Computed values

Within DFT-r2SCAN, B_i⁰ in W3CoB3 (space group Cmcm, no. 63) (vs. pure elements, 42 atoms/cell) is found to have a defect formation energy of 3.9 eV.

Sc5Sb4Se (space group Immm, no. 71) was studied in PET-OMat-S (machine-learned potential), where its bulk modulus equals 68 GPa.

A sheet of SnSeS was studied in DFT (LDA), where its electron affinity equals 5.5 eV.

Within DFT-r2SCAN, In5GaP2Sb4 (space group Pmm2) is found to have a theoretical gap between filled and empty levels of 0.000 eV.

Cu_Pb in rhombohedral Cs4PbBr6 (1 out of 4) was studied in PBEsol+D3 (remark: doubtful: it includes the strain energy of another functional's geometry), where its substitution energy equals 2.9 eV.

O_F in AgTlGeF6 (space group P312, no. 149) (with 5.56% oxygen) was studied in HSE12 (remark: doubtful), where its theoretical widest gap near the Fermi level equals 2.989 eV.

Within M06-SX, O_i⁰ in SnGe3Si6 (space group Imm2, no. 44) (30-atom host supercell) is found to have a theoretical widest gap near the Fermi level of 0.708 eV and a theoretical gap between filled and empty levels of 0.708 eV.

The (110) surface of HfRuSb (space group F-43m) (8.8 Å film) was studied in DFT-HSE06, where its theoretical band gap equals 0.0 eV.

Within HSEsol, Ta10Ge5Si (space group F222, no. 22) is found to have a density of states within about 0.4 eV of the Fermi level of 0.306 states/eV per atom.

The (100) surface plane of HfAuAg (space group P4/nmm, no. 129) (t_film = 10.3 Å) was studied in TM, where its work function equals 3.9 eV.

Within PET-MAD-S 1.6 (machine-learned potential), W_Mo in TiV2MoN4 (space group P3m1, no. 156) (1 out of 4) is found to have a substitution energy of 0.2 eV.

HgZnTe2 (space group I-42d, no. 122) was studied in DFT-HSE06, where its volume equals 32 Å³ per atom.